Calculated properties

With DFT-PBEsol, we obtain for manganese gallium germanide (Mn5Ga2Ge) in I-4m2 (biaxial ε∥ = +1%, (001) plane) (remark: not the ground state) a DOS within ~0.4 eV of EF of 1.046 states/eV per atom, a highest spin magnetic moment among all atomic sites of 2.504 μ_B, a strain energy per atom of 0.532 meV atom⁻¹ and an average of the two in-plane principal stresses (tension taken as positive) of 0.556 GPa.
With r2SCAN+rVV10, we obtain for intermetallic Ta2Ni3PdAu2 in Ibam (ordered, space group Ibam, 50% unlike pairs) (remark: doubtful: it includes the strain energy of another functional's geometry) an energy relative to the C222 ordering of -6.779 meV atom⁻¹.
Calculations on intermetallic Mn5FeCo6 in Cmmm with MACE-MPA-0 (machine-learned potential) yield a lowest zone-center optical phonon frequency (negative if imaginary) of 117.1 1/cm.
Calculations on sodium gallium sulfide (NaGaS2) in I-42d with PET-OMAD-S (machine-learned potential) yield an E_f of -0.97 eV per atom.
With PBEsol+DMFT, we obtain for titanium iridium germanide (TiIrGe) in P-6m2 a largest paramagnetic-state d-shell local moment at long times of 0.200 μ_B, an instantaneous d-shell moment (maximum over sites) of 1.615 μ_B and a quasiparticle mass enhancement of 1.167.
With DFT-PBEsol, we obtain for intermetallic Ta2Ir5Co in Amm2 a lattice parameter a of 4.395 angstrom, a lattice parameter b of 5.480 angstrom, a unit-cell parameter c of 9.462 angstrom, a density of 20.14 g/cm³ and an average nearest-neighbor distance of 2.676 angstrom.
With DFT-r2SCAN, we obtain for calcite-type FeBO3 in R-3c (-1% uniaxial strain along [0001]) (remark: doubtful) an electron effective mass m* of 3.75 mₑ.
With DFT-PBEsol, we obtain for ErAgIn in P-62m a DOS within ~0.2 eV of EF of 2.794 states/eV per atom, a spin polarisation near the Fermi level of -74.97 % and a highest spin magnetic moment among all atomic sites of 2.490 μ_B.
With MACE-MPA-0 (machine-learned potential), we obtain for intermetallic TiCr2Ag9 in P4/mmm an elastic stiffness constant C44 of 42.33 GPa, a ν_VRH of 0.363, a longitudinal wave velocity of the polycrystalline aggregate of 3.748 km/s, a S-wave velocity of the polycrystalline material of 1.737 km/s and a Debye temperature from elastic constants of 222.8 K.
With DFT-PBEsol, we obtain for TiSiO4 in I41/a (+4.5% uniaxial strain along [110]) a strain energy per atom of 13.32 meV atom⁻¹ and a uniaxial stress σ (positive in tension) of 10.31 GPa.
With DFT (LDA), we obtain for AlInN2 in P3m1 a V/N of 12.5 Å3/atom.
With MACE-MPA-0 (machine-learned potential), we obtain for intermetallic Nb2Cu3Ir in P63/mmc an elastic stiffness constant C44 of 53.68 GPa, a ν_VRH of 0.372, a longitudinal wave velocity of the polycrystalline aggregate of 4.956 km/s, a S-wave velocity of the polycrystalline material of 2.235 km/s and a Debye temperature from elastic constants of 309.4 K.
Calculations on AgSbF4 in P4/mmm with DFT-HSE06 yield a theoretical energy band gap of 3.09 eV.
Calculations on Au2Ag2Ga in P4/mbm (-3% uniaxial strain along [110]) with DFT-PBEsol yield a 589 nm refractive index of 1.020 and an optical constant k at λ = 193 nm of 1.443.
With DFT-r2SCAN, we obtain for intermetallic Hf3IrAu2Al3 in P-62m (under 12 GPa) a reflectance R at λ = 589 nm of 48.95 %, a 589 nm refractive index of 3.263, an optical constant k at λ = 589 nm of 2.719, a 193 nm refractive index of 1.993 and an optical constant k at λ = 193 nm of 1.951.
With DFT (LDA), we obtain for Pb2AuCuS2F2 in P-4m2 a theoretical direct band gap of 1.126 eV.